Simulation summary

We ran r²SCAN on ScYAlN3 (#156) and found that its K0 is 205 GPa.
We ran LDA on BP (boron phosphide) (#187) (remark: doubtful) and found that its orientationally averaged effective hole mass (harmonic average) is 0.314 m₀.